RPBE run on Nb3Ir5 (space group I4/mmm, #139), (101) face (remark: on the NbIr side of (101), C next to Ir and Nb, O to Nb) finished: RPBE activation energy for CO* dissociation = 0.90 eV, CO dissociation TS energy (RPBE) = -0.84 eV, dissociative chemisorption energy of CO with fragments on neighbouring sites at the RPBE level = -1.84 eV